- silicon nitride (Si3N4), Si PKA, β-Si3N4 structure, PKA coordinated by 4 N, 182-atom supercell, 0 K, recoil direction ~3° from [10-10] and 51° from the direction to a bonded neighbor, impact parameter 1.1 Å with the Si atom 2.8 Å ahead, single trajectory at a PKA energy of 35.7 eV: HSE06 on r2SCAN geometries (remark: not checked against measurements) excess energy of the relaxed damaged cell over the undamaged cell 13.79 eV
- aluminum nitride (AlN) (P63mc), N PKA, wurtzite, PKA bonded to 4 Al, 192-atom supercell at 0 K, recoil direction [-1 0.57 0.43 0.55], 33° from the direction to a bonded neighbor, impact parameter 1.0 Å with the Al atom 1.6 Å ahead, single trajectory at a PKA energy of 20.6 eV: HSE06 on r2SCAN geometries (remark: not checked against measurements) excess energy of the relaxed damaged cell over the undamaged cell 9.32 eV
- Al2O3, recoiling O atom, corundum structure, bonded to 4 Al, 190-atom cell at 0 K, kicked along [1 -0.64 -0.36 -0.5], 54° from pointing at a bonded neighbour, on a line that passes 0.7 Å from the O atom 2.6 Å ahead, one trajectory after a recoil of 32.6 eV: RPBE on r2SCAN geometries (remark: not checked against measurements) excess energy of the relaxed damaged cell over the undamaged cell 10.89 eV
- silica (SiO2), Si PKA, alpha-quartz lattice, 180-atom simulation box at 0 K, single 39.1 eV recoil event along [0.5 0.5 -1 -0.51] from a site 4-fold coordinated by O, 36° off head-on with a bonded neighbor, O atom 3.4 Å along and 0.7 Å off the launch line: RPBE on r2SCAN geometries (remark: not checked against measurements) excess energy of the relaxed damaged cell over the undamaged cell 8.33 eV
- ordered Si0.5Ge0.5 (F-43m), Ge PKA, PKA coordinated by 4 Si, 144-atom supercell, 0 K, recoil direction [0.32 -0.48 1], 26° from the direction to a bonded neighbor, impact parameter 1.1 Å with the Si atom 2.2 Å ahead: r2SCAN molecular dynamics (remark: not checked against measurements) excess energy of the relaxed damaged cell over the undamaged cell following a recoil of 17.2 eV 7.02 eV
- MgO (Fm-3m), recoiling O atom, bonded to 6 Mg, 184-atom cell at 0 K, kicked about 3° off [211], 33° from pointing at a bonded neighbour, on a line that passes 1.1 Å from the Mg atom 1.8 Å ahead, one trajectory after a recoil of 74 eV: DFT-r2SCAN (remark: not checked against measurements) excess energy of the relaxed damaged cell over the undamaged cell 10.05 eV
- SiC (P63mc), recoiling Si atom, 4H polytype, on one of the polytype's inequivalent sites, bonded to 4 C, 192-atom cell at 0 K, kicked along [1 -0.01 -0.99 -0.23], 4° from pointing at a bonded neighbour, on a line that passes 0.1 Å from the C atom 1.9 Å ahead, one trajectory after a recoil of 20.6 eV: RPBE on r2SCAN geometries (remark: not checked against measurements) excess energy of the relaxed damaged cell over the undamaged cell 10.00 eV
- HfO2, recoiling O atom, monoclinic baddeleyite structure, axes a < b < c, β = 99°, bonded to 3 Hf, 192-atom cell at 0 K, kicked about 3° off the line of one of its bonds, away from that neighbour, 33° from pointing at a bonded neighbour, 112° from the c axis, on a line that passes 1.0 Å from the O atom 2.3 Å ahead, one trajectory after a recoil of 29.7 eV: DFT-r2SCAN (remark: not checked against measurements) excess energy of the relaxed damaged cell over the undamaged cell 4.83 eV